At the DD-r2SCAN level, N on O's site in monoclinic HfO2 (space group P21/c) (on the O site with 4 Hf neighbours at a mean 2.20 Å, net spin 1 μB at charge 0 and 0 μB at charge -1, in a metastable form at charge 0) (remark: one charge is never the lowest (negative U)) shows a mass-weighted displacement ΔQ between the charge states (0/-1) of 3.17 amu^½ Å and a largest displacement of an atom between the charge states (0/-1) of 0.17 Å.

According to ωB97M-V/C-PCM//B3LYP-D4, the reaction in water in which H<sub>2</sub>O<sub>2</sub>, acting with HF, oxidizes the Ge–Si bond of GeH<sub>2</sub>(SiH<sub>3</sub>)-SiH<sub>3</sub> (a molecular model of SiGe) (3 more explicit waters, c(etchant) = 1 mol/L, etchant preassembled, oxidation in one step) (remark: this method missed its lab check) has a Gibbs energy of the reactant complex relative to the separated reactants (25 °C) of 34.8 kJ/mol, a Gibbs energy of the transition state relative to the separated reactants (Ge-O forms, Si-O forms, Ge-Si breaks, O-O breaks and 4 H transfers, 25 °C) of 127.5 kJ/mol and a Gibbs energy of the product complex relative to the separated reactants (25 °C) of -394.8 kJ/mol.

At the transition-state theory on CCSD(T)//PBE0-D3(BJ) level, the gas-phase reaction MoOF3 + H2 → Mo(O)HF2 + HF (remark: not checked against measurements) shows a log10 of the rate per molecule in s⁻¹ under 100 Pa of the co-reactant (200 °C) of -6.8, a log10 of the rate per molecule in s⁻¹ under 100 Pa of the co-reactant (300 °C) of -5.0 and a log10 of the rate per molecule in s⁻¹ under 100 Pa of the co-reactant (400 °C) of -3.7.

At the transition-state theory on r2SCAN+rVV10 level, bis(ethylcyclopentadienyl)ruthenium adsorbed on a full inhibitor layer of pyridine (bound by pyridine → C5H4N* + ½ H2; 4.6 per nm²) on clean Mo(110) surface (slab cell with a surface area of 1.54 nm²) (remark: not checked against measurements; with estimated vibrations) shows a Arrhenius activation energy of molecular desorption (250 °C) of 0.66 eV, a log10 of the prefactor of molecular desorption in s⁻¹ (250 °C) of 18.2, a log10 of the rate constant of molecular desorption in s⁻¹ (150 °C) of 10.3, a log10 of the rate constant of molecular desorption in s⁻¹ (250 °C) of 11.9 and a log10 of the rate constant of molecular desorption in s⁻¹ (350 °C) of 12.9.

According to HSE06+rVV10 on r2SCAN+rVV10 geometries, one Al atom on defective free-standing monolayer 1H-MoS<sub>2</sub> (a single V_S in the upper face) under 4% biaxial tension (binding site reached from above, in-plane periodic sheet, 80 atoms per cell excluding the adatom) has a highest filled level relative to the vacuum (on the atom's side) of -6.00 eV and a lowest empty level relative to the vacuum (on the atom's side) of -5.35 eV.

At the LAK on r2SCAN geometries level, an O atom (bonded to 4 In; 3.21 Å from the defect) at interstitial H (charge -1; as H on metal; nearest metals In at 1.8 Å, In at 1.9 Å, In at 3.2 Å, In at 3.3 Å and In at 3.4 Å) in amorphous-phase In<sub>2</sub>O<sub>3</sub> (remark: such values missed their lab check; a learned potential made the glass; usually not the lowest form at this charge; includes a lasting rearrangement of the glass) shows a quadrupole coupling C_Q of ¹⁷O of -3.17 MHz.

At the r2SCAN+rVV10 level, a substrate-free ZrO<sub>2</sub> film 6 cation layers thick, cut parallel to the (100) plane of the antipolar Pbca crystal (top and bottom surfaces each with 1 NH<sub>3</sub> added per 27 Å², Miller indices of the 10.1 × 5.3 × 5.1 Å cell) (remark: not checked against measurements) shows a mean cation Bader charge in cation layer 1 (counted from the surface, mean of both faces) of 2.60 e, a mean cation Bader charge in cation layer 2 (counted from the surface, mean of both faces) of 2.67 e and a mean cation Bader charge in cation layer 3 (counted from the surface, mean of both faces) of 2.68 e.

At the r2SCAN+rVV10 level, rutile-phase TiO<sub>2</sub> containing 1 Sc and 1 P in place of Ti atoms per 8 formula units (lowest-energy config. found, stress = 0, SG Cm, ideal rutile axes, a ≤ b) (remark: not checked against measurements; the cell is polar, so this may be a frozen ferroelectric's response; undoped rutile TiO2 comes out much too soft; includes local shifts around the defects) shows an ionic polarization from formal charges of 19.5 μC/cm².

At the r²SCAN level, fluorine interstitial defect in a-In-Ga-O, In/Ga = 3/1 (fluoride site at q = -1, bond lengths F–Ga 2.05 and 2.07 Å, F–In 2.19 Å, E<sub>F</sub> at the CBM, relative to ½F<sub>2</sub>) (remark: a learned potential made the glass; not checked against measurements; one site in one model) shows a formation energy (charge -1) of -2.58 eV.

According to harmonic transition-state theory on RPBE//rev-vdW-DF2, scission of surface-bound CH<sub>2</sub>N(CH<sub>2</sub>)CHC(CH<sub>2</sub>)O into surface-bound CH<sub>2</sub>NCHC(CH<sub>2</sub>)O and CH<sub>2</sub> on Cu(111) has a log10 of the forward rate constant in s⁻¹ (200 °C) of -1.7, a log10 of the forward rate constant in s⁻¹ (300 °C) of 1.1, a log10 of the forward rate constant in s⁻¹ (400 °C) of 3.0 and a log10 of the backward rate constant in s⁻¹ (300 °C, per site at unit coverages) of 4.1.

At the r²SCAN level, an O atom (bonded to 1 In and 3 Zn at 1.90 to 2.26 Å) in amorphous-phase InGaZnO<sub>4</sub> (defect-free, melt-quenched sample 3) (remark: such values missed their lab check; a learned potential made the glass) shows a quadrupole coupling C_Q of ¹⁷O of 2.55 MHz and a field-gradient asymmetry η of 0.75.

At the PW6B95-D3(BJ)//ωB97X-D3(BJ) level, the product-side complex on the gas-phase ligand-exchange pathway from AlH(CH<sub>3</sub>)<sub>2</sub> + SiH<sub>2</sub>Cl<sub>2</sub> to Al(CH<sub>3</sub>)<sub>2</sub>Cl + SiH<sub>3</sub>Cl (singlet state) (remark: not checked against measurements) shows an enthalpy at 298 K relative to the separated reactants of -113.5 kJ/mol.

According to ωB97M-V/C-PCM//B3LYP-D4, Si–O bond cleavage by aqueous H<sub>2</sub>F<sub>3</sub>⁻ in the low-k organosilicate cluster model Si(OSiH<sub>3</sub>)<sub>2</sub>(CH<sub>3</sub>)-OSiH<sub>3</sub> (with 3 extra explicit water molecules and 1 M etchant, via an associative route) (remark: this method missed its lab check) has a Gibbs energy barrier at 25 °C (largest rise from the reactants or any minimum reached first) of 74.9 kJ/mol and a log10 of the Eyring rate per bond in s⁻¹ (25 °C, 1 mol/L of etchant) of -0.3.

According to rev-vdW-DF2//r2SCAN+rVV10, the reaction O-[C5H13O2Si]* + MoOCl4 → O-MoCl4(O[C5H13O2Si])* at a full inhibitor layer of trimethoxy(propyl)silane (bound by Si(nPr)(OMe)3 + H* → SiC5H13O2* + CH4O; 2.8 per nm²), less one molecule per cell, on a-SiO<sub>2</sub> with an OH site density of 4.1 sites/nm² (slab cell with a surface area of 1.45 nm²) (remark: not checked against measurements; an unconfirmed saddle; one patch of a glass that a learned potential made; the slab has a lower form) has a transition-state energy (relative to the separated reactants) of 1.65 eV and an activation barrier (from the adsorbed state) of 2.51 eV.

According to r2SCAN-D4//ωB97X-D3(BJ), the gas-phase dissociation AlClBr2 → AlBr2 + Cl (remark: not checked against measurements) has a bond dissociation energy at 0 K of 4.79 eV.

According to r2SCAN+rVV10, one HF molecule on free-standing monolayer h-BN with a triangular nine-atom hole (six B and three N) whose 9 rim atoms each carry one H (remark: r2SCAN+rVV10 missed its lab check on the few such cases measured) has an adsorption energy (in its physisorption well on the way in, negative if bound) of -0.550 eV, an energy relative to the free gas (in its well within the opening) of -0.55 eV and an adsorption energy (in its physisorption well on the way out, negative if bound) of -0.450 eV.